Calculated properties

At the harmonic transition-state theory on r²SCAN+rVV10//rev-vdW-DF2 level, Si3H8* dissociation to SiH3SiH2SiH2* + H* on the (10-12) face of Si-terminated NbSi2 carrying 7.8 CH3 per nm² (1.53 nm² cell) (remark: the same calculation in rev-vdW-DF2 missed its lab check on clean surfaces' barriers; the surface itself rearranges; may include a further rebuilding of the surface; getting through the layer probably has a higher barrier) shows a log10 γ (reaction probability per gas-phase collision with the surface, no blocking by the layer, 300 °C) of -2.0.

At the binary-encounter-Bethe (BEB) theory on Hartree-Fock orbitals with an ωB97M-V threshold level, gaseous Ga(CF3)2 (name: bis(trifluoromethyl)gallium) (remark: this method missed its lab check) shows a maximum of the total ionization cross section σ_ion(E) for electron collisions of 10.9 Å².

At the GGA-PBEsol level, the band of the symmetric Cu-N stretch of N bonded to two C and two Cu (mixed with the motion of the slab's own bonds; one mode per cell) at the reacting site after the step SiMe3(NMe2) → SiMe3* + NMe2* on adsorbate-free Cu(110) (1.1 nm² cell) (remark: such values missed their lab check in r2SCAN+rVV10; the product may have lower forms) shows a harmonic wavenumber of 300 1/cm.

According to DD-r²SCAN, P on C's site next to vanadium (V, which isn't a vacancy) on Si's site in 4H-SiC in P63mc (in its lowest form at each charge) (remark: not checked against measurements) has a charge-state transition level (+/2+) referenced to the VBM of 0.80 eV, a dε(+2/+1)/dP, referenced to the VBM of 11 meV/GPa and a d[EC − ε(+2/+1)]/dP of -8 meV/GPa.

At the HSE06 ΔSCF on r²SCAN+rVV10 geometries level, a surface O atom (bonded to H, and to B of the adsorbate; donating an H bond to O; 0.5 Å above the adsorbate-free surface's top heavy atom) beside reacted BCl3 (split into BCl2HO (with OH from the slab, with no bond to the surface) and Cl (on Ge)) on Ge(100)-(2×1), with one OH and one H on each dimer, and every OH on the same side of the row (coverage 0.78 per nm²) (remark: its lab check passed, but had no case like this; other products may be lower) shows an O 1s core-level binding energy (CLBE, from the surface's pre-adsorption vacuum level, aligned to one measured peak) of 536.97 eV.

At the HSE06 on r²SCAN geometries level, an O atom (bonded to 2 In, 1 Ga and 1 Zn; 3.09 Å from the defect) at an O vacancy with one H 3.9 Å away (charge -1; as H on metal; the missing O was bonded to 2 In and 1 Ga; the metals nearest to the vacant site are In at 1.6 Å, In at 2.0 Å, In at 2.9 Å, In at 3.5 Å and Ga at 3.5 Å) in low-density amorphous InGaZnO4 (5.24 g/cm³) (remark: such values missed their lab check; a learned potential made the glass; metals trap two of the electrons, and in HSE06 such forms are almost never as stable as charge +1) shows an electric quadrupole coupling constant C_Q of the O-17 nucleus of 2.00 MHz.

According to a mean-field microkinetic model on RPBE//rev-vdW-DF2 (worse than guessing on published processes), thermal ALD of TiSi on Si-terminated TiSi(210) (axes b < c < a) from TiCpCl3, then Si3H8 (doses: 10 Pa for 2 s then 100 Pa for 10 s, with 5 s purges) (remark: this model missed its lab check; the model has no sink for the precursor's carbon, so any that stays limits growth; some by-products' volatility is assumed; no growth of TiSi, with solid C favoured; that may be false, as this functional puts deposition too far uphill) has a net growth per cycle of silicon at a deposition temperature of 300 °C of 0.010 atoms/nm² and a net growth per cycle of titanium at a deposition temperature of 300 °C of 0.0052 atoms/nm².

According to CCSD(T)//ωB97X-D3(BJ), the gas-phase dissociative electron attachment e⁻ + Hnacnac → CH3NC(CH3)CHC(CH3)NH⁻ + CH3 (parent molecule: N,N'-dimethyl-2,4-pentanediimine (enamine)) (remark: not checked against measurements) has a 0 K thermochemical limit for the reaction of 1.19 eV.

At the HSE06 on r²SCAN geometries level, crystalline InGaZnO4 (R3m) at a substitutional Sb doping level of 3.1×10²¹/cm³ (Zn-site fraction 25%) (crystal with Ga and Zn in separate layers, periodic array of neutral dopants, at the undoped r2SCAN lattice, site symmetry 1, no spin-orbit coupling) (remark: not checked against measurements; the host is distorted throughout the cell; another form is close in energy, and other methods may prefer it) shows a zone-folding-corrected Fermi velocity ratio vF(doped)/vF(undoped band) of 0.87, a spectral weight of the band crossing EF after unfolding of 76 %, an antimony admixture in the band at the Fermi energy of 8.1 % and a Fermi-surface band character from the original atom on the dopant site, before substitution of 2.0 %.

According to HISS, substitutional F on the O site in amorphous In-Ga-O (In:Ga = 1:2) (at an O site originally bonded to Ga at 1.94 Å, Ga at 1.97 Å, In at 2.19 Å) (remark: a learned potential made the glass; not checked against measurements; one site in one model) has a ΔE for filling V_O with ½F2 (q = +2 → +1, EF = E_CBM, negative if favorable) of -4.42 eV.

According to GGA-PBEsol, Rh at a substitutional site in fcc Pt (remark: this method missed its lab check) has a V_rel of -1.5 Å³, a formation energy sensitivity to equibiaxial tensile strain in the (111) plane, ∂E_form/∂ε of 21 meV/% and a strain derivative of the defect formation energy under uniaxial tension along [100] of 5 meV/%.

At the PBEsol on HSE06 geometries level, Os on Si's site in alpha-quartz SiO2 in P3221 (charge -1, spin 3/2, about C2 symmetry) shows a spin population summed over all O atoms of 0.84 electrons, a spin population summed over all Os atoms of 2.12 electrons and a spin population summed over all Si atoms of 0.04 electrons.

According to r²SCAN+rVV10, the reaction O-H* + (O)2SiH(NMe2)* → (O)3SiH* + HNMe2 (later ligand exchange; following O-H* + SiH(NMe2)3 → O-SiH(NMe2)2* + HNMe2 and then O-H* + O-SiH(NMe2)2* → (O)2SiH(NMe2)* + HNMe2; the grafted Si is bonded to two O of the surface) on hydroxylated α-Al2O3(0001) surface bearing 15.3 bridging OH per nm² (1.37 nm² cell) has a newly formed Si–O bond distance in the final state of 1.62 Å.

At the r²SCAN level, interstitial C in monoclinic ZrO2 in P21/c (net spin 0 μB at charge 0 and 1 μB at charge -1, in a metastable form at charge 0) (remark: one charge is never the lowest (negative U); this method missed its lab check) shows a charge-state transition level (−/0) referenced to the VBM of 2.90 eV and a charge-state transition level (−/0) under the CBM of 1.26 eV.

According to DD-PBE0 on HSE06 geometries, an Ag interstitial defect in β-Si3N4 (charge -2, spin 1/2, about Cs symmetry, nucleus: N with 3 Si at 1.69 to 1.83 Å, 1.83 Å from the atom with the most spin, mean of 2 alike) (remark: this charge is never the stable one) has an isotropic part of the nitrogen-14 hyperfine tensor of 8.93 MHz, an axial part b of the ¹⁴N hyperfine interaction (A∥ = a_iso + 2b) of 1.24 MHz, a quadrupolar coupling constant CQ for nitrogen-14 of -2.00 MHz and an integrated spin magnetization in the atom's Voronoi volume of 0.030 electrons.

According to TASK on r²SCAN+rVV10 geometries, heavily Si-doped γ-InSe (R3m), [Si] = 1.1×10²¹ cm⁻³ (6.25% of In sites) (bulk layered crystal, periodic array of neutral dopants, site beside 3 Se and 1 In (in its layer's upper half, along z), at the undoped r2SCAN+rVV10 lattice, site symmetry 3m, no spin-orbit coupling) (remark: not checked against measurements; another form is close in energy, and other methods may prefer it; its carriers are neither clearly free nor bound) has a ΔEV on doping (host-core aligned) of -0.098 eV, a valence-band-edge spectral weight after doping of 96 % and a percentage contribution of silicon to the valence band maximum (VBM) of 0.8 %.

According to PBE0-D3(BJ)//ωB97X-D3(BJ), gaseous Te(NH2)(NHtBu) (name: amido(tert-butylamido)tellurium) (remark: not checked against measurements; the ion is at best metastable) has a first adiabatic ionization energy of 7.09 eV.

According to rev-vdW-DF2, the reaction H2* + Cl* → HCl* + H* on Si-terminated TaSi2(10-12) precovered with 9.2 Cl per nm² (1.53 nm² cell) (remark: this method missed its lab check on clean surfaces' barriers; the surface itself rearranges; the layer rearranges into a lower form than its reference; the layer rearranges into a higher form than its reference, and a lower one may exist; an adsorbed state may be short-lived; the layer has a lower arrangement that the search missed; may include a further rebuilding of the surface; the layer is metastable) has an energy barrier measured from the isolated adsorbed reactants of 1.29 eV.

At the optB88-vdW//rev-vdW-DF2 level, the step HCHO* → CH2* + O* on hfac-precovered Rh(111) (1.3 hfac/nm²) (1.57 nm² cell, hfac: hexafluoroacetylacetonate) (remark: the same calculation in rev-vdW-DF2 missed its lab check on clean surfaces' barriers; any barrier to entering the layer is left out) shows an energy of the activated complex relative to the reactant in the gas phase of -0.13 eV.

According to rev-vdW-DF2//r²SCAN+rVV10, a neutral Si atom on Al's site in AlAs (001) (clean, c(4x4) beta reconstruction) (1.28 nm² cell) (remark: r2SCAN+rVV10 missed its lab check) has a segregation energy from the ninth to the third atomic layer (negative if favorable) of -0.95 eV, an energy change on moving the solute from the ninth to the fifth atomic layer (negative if favourable) of -0.42 eV and a segregation energy, atomic layer 9 → atomic layer 7 (negative values favor segregation) of -0.23 eV.

At the r²SCAN level, extra Ga atom at an interstitial site near the amorphous HfO2/amorphous InGaZn4O7 interface (4.0 Å into the amorphous InGaZn4O7 from interface 2, bonded to 5 O at charge +3, Fermi level at the VBM of amorphous InGaZn4O7, against α-Ga) (remark: one site in one model; includes a wider rearrangement of the stack; not converged with the cell's size; not checked against measurements) shows a defect formation energy in charge state +3 of -6.11 eV.

According to r²SCAN+rVV10, a shorted capacitor of polar (Pca21) Hf0.5Zr0.5O2 (001) between V-ended VN(111) electrodes (8 cation planes thick, ordered alloy, rock-salt VN strained to fit the film, abrupt single-domain model, polarization counted from cubic fluorite, polarized from bottom to top, with one O moved from the film's outermost layer into the electrode at the bottom interface, one per 79 Å², neutral cell) (remark: not checked against measurements; an electrode reconstructed; the defect may be spread over several sites) has a vacancy–Zr NN distance in the optimized structure of 2.07 Å, a vacancy–V NN distance in the optimized structure of 1.98 Å, a vacancy–O NN distance in the optimized structure of 2.66 Å, a vacancy–N NN distance in the optimized structure of 2.78 Å, a vacancy–Hf NN distance in the optimized structure of 2.90 Å and a relaxed d_min(O–V) for the moved O of 2.01 Å.

According to LAK on r²SCAN geometries, Si3Ge (P-4m2) with P on 1.04% of the Si sites (3.8×10²⁰ cm⁻³) (ordered alloy, periodic array of neutral dopants, site beside 4 Si, at the undoped r2SCAN lattice, site symmetry -42m, no spin-orbit coupling) (remark: not checked against measurements; another form is close in energy, and other methods may prefer it) has an electron–dopant coupling strength (RMS matrix element × cell volume, Δk = 0.57 Å⁻¹, 0.21 eV from the CB edge) of 22 eV Å³.

According to PW6B95-D3(BJ)//ωB97X-D3(BJ), the reactant complex of the gas-phase protolysis SiH3N(CH3)2 + CH3C(O)OH → SiH2(N(CH3)2)(OC(CH3)(O)) + H2 (singlet) (remark: not checked against measurements) has a H − H(separated reactants) at 298 K of -32.5 kJ/mol.